Computed values

r²SCAN predicts that an O atom (bonded to 1 In and 3 Zn; 3.35 Å from the defect) at interstitial H (charge -1; as a hydroxyl; nearest metals Zn at 2.4 Å, Zn at 2.5 Å, In at 2.6 Å, Zn at 2.7 Å and In at 2.9 Å) in amorphous InZnO_x (In/Zn = 1/5) (remark: such values missed their lab check; a learned potential made the glass; it may ionize in a larger cell; metals trap two of the electrons, and in HSE06 such forms are almost never as stable as charge +1) has a quadrupole coupling C_Q of ¹⁷O of -2.26 MHz and a field-gradient asymmetry η of 0.22.

r²SCAN+rVV10 predicts that a C atom (in C6MoO6; bonded to O and Mo; 2.2 Å above the adsorbate-free surface's top heavy atom; one of 4 alike) of reacted Mo(CO)6 (turned into C6H2MoNO6 (with NH2 from the slab, on Si)) on amorphous Si3N4 with areal densities of 4.3 × 10¹⁴ NH2/cm² and 4.3 × 10¹⁴ NH/cm² (adsorbate coverage of 0.86 per nm²) (remark: one small patch, and a learned potential made the glass; the surface is metastable, as it has a lower form; other products may be lower) has a bond length C-O of 1.15 Å and a bond length C-Mo of 2.04 Å.

r²SCAN ΔSCF on r²SCAN+rVV10 geometries predicts that a surface Co atom (bonded to 9 Co, and to O of the adsorbate; 0.1 Å above the adsorbate-free surface's top heavy atom; one of 6 alike) beside reacted O2 (split into 2 × O (on Co)) on clean Co(0001) (adsorbate coverage of 1.19 per nm²) (remark: other products may be lower; about the mean of a spin-split line) has a core-level Co 2p3/2 binding-energy shift (relative to the substrate's own line) of 0.03 eV, an initial-state part of the Co 2p3/2 shift (relative to the substrate's own line) of 0.01 eV and a final-state (screening) part of the Co 2p3/2 shift (relative to the substrate's own line) of 0.02 eV.

r²SCAN-D4//ωB97X-D3(BJ) gives the gas-phase dissociative ionization e⁻ + Zn(iPr) → Zn + iPr⁺ + 2 e⁻ (remark: not checked against measurements) a thermochemical threshold energy at 0 K of 7.76 eV.

PBEsol ΔSCF on r²SCAN+rVV10 geometries gives a surface Ru atom (bonded to O and 9 Ru, and to 2 C of the adsorbate; 0.9 Å below the adsorbate-free surface's top heavy atom) beside reacted RuCpEt(CO)2 (split into C7H5O2Ru (on Ru) and C2H5 (on Ru)) on (2×2)-O_hcp/Ru(0001) at θ_O = 0.25 (adsorbate coverage of 0.99 per nm²) (remark: its lab check passed, but had no case like this; other products may be lower) a core-level Ru 3d5/2 binding energy (from the Fermi level, calibrated to one measured line) of 280.27 eV and a core-level Ru 3d5/2 binding-energy shift (relative to the substrate's own line) of 0.28 eV.

transition-state theory on rev-vdW-DF2//r²SCAN+rVV10 predicts that the reaction Hf(NMe2)4 → C8H23HfN4* + H* (by C-H scission; Hf(NMe2)4 = tetrakis(dimethylamido)hafnium) at a full inhibitor layer of hexanethiol (bound by HexSH → C6H13S* + ½ H2; 6.1 per nm²), less one molecule per cell, on clean W(110) (at a gas pressure of 10 Pa, in a 1.48 nm² simulation cell) (remark: not checked against measurements; from a constrained structure, not a true saddle; the inhibitors move aside, over an unknown barrier; the reference layer relaxed to a lower form; with estimated vibrations) has a Arrhenius activation energy of the reaction from the adsorbed state (250 °C) of 6.10 eV, a log10 of the rate constant of the reaction from the adsorbed state in s⁻¹ (250 °C) of -50.2 and a log10 of the reaction probability per collision (250 °C) of -63.9.

rev-vdW-DF2 gives NH3* on O-precovered Rh(111), 9.9 O nm⁻² (surface cell area 1.01 nm²) (remark: the layer rearranges into a higher form than its reference, and a lower one may exist; the search may have missed a lower arrangement of the layer) a net Bader charge on the adsorbate of 0.26 e, a work function change on adsorption of -0.93 eV and a highest harmonic wavenumber of the adsorbate of 3410 cm-1.

r²SCAN+rVV10 gives wurtzite AlN with Zn on 12.5% of the cation sites and compensating vacancies on 4.17% of the N sites (stress-free, one quasi-random Al42Zn6N46 cell, uniform polarization reversal through the layered hexagonal structure) (remark: not checked against measurements) a switching barrier of 204.8 meV per formula unit and an energy of the reversed state relative to the start, with the dopants left in place of 21.2 meV per formula unit.

optB88-vdW//r²SCAN+rVV10 gives TiI4 adsorbed on amorphous SiO2 with 4.1×10¹⁴ OH/cm² (1.45 nm² supercell) (remark: not checked against measurements; one patch of a glass that a learned potential made; the slab has a lower form) a molecular adsorption energy (negative if bound) of -0.82 eV.

RPBE//rev-vdW-DF2 gives BC adsorbed on Si-terminated tetragonal MoSi2(112) (remark: the same calculation in rev-vdW-DF2 missed its lab check) a formation energy (against BH3(g), CH4(g) and H2(g)) of 1.37 eV.

HSE06 on r²SCAN geometries gives an O atom (bonded to 1 In and 3 Ga at 1.86 to 2.28 Å) in amorphous InGaO_x (In/Ga = 1/5) (defect-free, melt-quenched sample 2) (remark: such values missed their lab check; a learned potential made the glass) a quadrupole coupling C_Q of ¹⁷O of -3.26 MHz.

harmonic transition-state theory on optB88-vdW//rev-vdW-DF2 gives the reaction Ta((CH3)3CN)(N(CH3)2)3(NH)* → Ta((CH3)3CN)(N(CH3)2)3* + NH* on N-terminated ε-TaN(10-11) (remark: the same calculation in rev-vdW-DF2 missed its lab check on barriers; the saddle has no imaginary mode on a rigid slab; the barrier may be too low, as DFT didn't follow the whole path) a log10 of the forward rate constant in s⁻¹ (200 °C) of 10.0, a log10 of the forward rate constant in s⁻¹ (300 °C) of 10.3, a log10 of the forward rate constant in s⁻¹ (400 °C) of 10.6 and a log10 of the backward rate constant in s⁻¹ (300 °C, per site at unit coverages) of 5.1.

transition-state theory on rev-vdW-DF2//r²SCAN+rVV10 gives the reaction H* + H* → H2(g) (recombinative desorption; both atoms leave one Ge atom) with both atoms from the first of two neighbouring top atoms that aren't dimerised (GeH-H and GeH-H) on H-terminated Ge(001)-(2×1) under +1.5% biaxial strain (2.64 nm² surface cell) (remark: r2SCAN+rVV10 missed its lab check on barriers) a log10 of the rate constant of crossing the barrier in s⁻¹ (300 °C) of 1.1, a log10 of the rate constant of crossing the barrier in s⁻¹ (400 °C) of 2.9 and a log10 of the rate constant of crossing the barrier in s⁻¹ (500 °C) of 4.3.

r²SCAN gives a regular Si–O bond near the a-SiO2/a-InGaZnO4 interface (model 2) (0.8 Å into the amorphous SiO2 from interface 2, total charge 0, reaction: Si-O + H2O → Si-OH + H-O) (remark: one path at one site in one model; an end point may not be fully relaxed; the path dips below its end; not checked against measurements) a reaction energy (final less initial state) of 0.92 eV.

LDA on r²SCAN+rVV10 geometries predicts that a free-standing (001) film of 6 cation layers cut from tetragonal (P42/nmc) ZrO2 (indexed on a 3.6 × 3.6 × 5.2 Å cell, with 2 H2O taken up on each face per 26 Å² cell) (remark: not checked against measurements; the film left that phase as it relaxed, and what it became depends on the search) has an excess energy per surface area (mean of both faces, relative to the crystal and free H2O at 0 K) of -0.635 J/m² and an energy relative to the bulk monoclinic (P21/c) phase and free H2O at 0 K of -115.9 meV per cation.

CCSD(T)//ωB97X-D3(BJ) gives the gas-phase electron-impact dissociative ionization CF2Br2 + e⁻ → F⁺ + CFBr2 + 2e⁻ a thermochemical threshold energy at 0 K of 22.15 eV.

r²SCAN with HSE06 band edges gives interstitial C in wurtzite GaN in P63mc (in the growth that favours it most, with chemical potentials relative to the elements of 0 eV for C) (remark: a lower state may be missing; an unsure finite-size correction; not checked against measurements) a formation energy with Fermi level at valence band top (charge +4) of 1.53 eV and a formation energy with Fermi level at valence band top (charge +3) of 2.62 eV.

r²SCAN-D4//rev-vdW-DF2 predicts that the sublimation Zr2(C8H14NO2)2(OiPr)6(s) → Zr2(C8H14NO2)2(OiPr)6(g) (C8H14NO2 has SMILES COCCN=C(C)C=C(C)[O-]) (molecular solid, space group: P-1, formula units per primitive cell: 1) (remark: the same calculation in rev-vdW-DF2 missed its lab check on differences between like compounds) has a static sublimation energy (no vibrations) of 168.3 kJ/mol, a sublimation enthalpy at 298 K (estimated as the static energy minus 2RT) of 163.3 kJ/mol and a D4 dispersion part of the static sublimation energy of 126.6 kJ/mol.

B3LYP-D4/C-PCM gives the intermediate in the aqueous cleavage of the Si-Cl bond of SiH3-Cl by F⁻ (3 further explicit waters, etchant at 1 mol/L, associative path; at this point: adduct) a Si-Cl distance (bond to the leaving group) of 2.674 Å, a Si-F distance (new bond) of 1.706 Å and an angle between the new bond and the bond to the leaving group of 179 degrees.

ωB97M-V//ωB97X-D3(BJ) gives the gas-phase dissociation SnCl2(SMe2)⁺ → SnCl2 + Me2S⁺ (remark: not checked against measurements) a dissociation energy at 0 K of 0.93 eV.

scalar-relativistic r²SCAN gives the C–Ti pair (neutral atoms, isolated) (spin-polarized (unrestricted), lowest state found) a net number of unpaired spins (0.1 Å apart) of 2, a net number of unpaired spins (0.6 Å apart) of 2, a net number of unpaired spins (0.7 Å apart) of 2, a net number of unpaired spins (0.8 Å apart) of 2, a net number of unpaired spins (0.9 Å apart) of 2 and a net number of unpaired spins (1.1 Å apart) of 0.00.

HSE06-D3//r²SCAN+rVV10 predicts that atomic F adsorbed on diamond(100)-(2×1), with one H on each dimer atom (coverage 0.99 per nm², reacted: HF (with H from the surface, unbound)) (remark: not checked against measurements) has a reactive adsorption energy from the gas (negative if exothermic) of -1.75 eV and a reactive adsorption energy (against half a free F2 molecule) of -0.98 eV.

r²SCAN+rVV10 gives a free-standing (001) film of 6 cation layers cut from tetragonal (P42/nmc) Hf0.5Zr0.5O2 (indexed on a 3.6 × 3.6 × 5.2 Å cell, Hf and Zr in alternate planes, bare) (remark: not checked against measurements) an effective coordination number in cation layer 1 (counted from the surface, mean of both faces) of 4.7, an effective coordination number in cation layer 2 (counted from the surface, mean of both faces) of 5.8 and an effective coordination number in cation layer 3 (counted from the surface, mean of both faces) of 6.2.

r²SCAN gives an O atom (bonded to 1 In and 2 Ga; 3.34 Å from the defect) at interstitial H (charge -1; as a hydroxyl; nearest metals Ga at 2.5 Å, Ga at 2.7 Å, In at 2.8 Å, In at 3.0 Å and Ga at 3.2 Å) in a-InGaZnO (In:Ga:Zn = 2:3:1) (remark: not checked against measurements; a learned potential made the glass; it may ionize in a larger cell; metals trap two of the electrons, and in HSE06 such forms are almost never as stable as charge +1; without the cell's charged background, about 0.2 eV higher per unit of positive charge; with the core hole its sign may differ) an initial-state O 1s binding-energy shift (relative to its element's mean in the defect-free film) of -0.20 eV and an initial-state O 1s binding-energy shift (relative to the same atom without the defect) of 0.06 eV.